Calculations on a neutral Mn-on-Cr antisite in CrMn2InN (Cmmm) (30-atom cell) with r2SCAN meta-GGA (remark: doubtful: the cell may not be fully relaxed) yield an average DOS within approximately ±0.4 eV of the Fermi level of 0.570 states/eV per atom, a spin polarization P close to the Fermi level of 3.37 %, a total spin magnetic moment of the cell of 0.211 μB and a maximum spin magnetic moment on a single atom of 3.393 μB.
With vdW-DF2, we obtain for S substituting for Cl in Rb2TcCl6 (Fm-3m) (1 in 24) an average DOS within approximately ±0.4 eV of the Fermi level of 0.791 states/eV per atom.
With r2SCAN+SOC, we obtain for a neutral iridium-on-germanium antisite (site 3 of 3) in tetragonal La₂Ir₃RhGe₄ (P4̄m2, No. 115) (simulation box of 30 atoms) an average DOS within approximately ±0.4 eV of the Fermi level of 0.507 states/eV per atom.
Calculations on a neutral C vacancy (site 1 of 2) in NbC (P63/mmc) (48-atom cell) with r2SCAN meta-GGA yield an average DOS within approximately ±0.4 eV of the Fermi level of 0.388 states/eV per atom.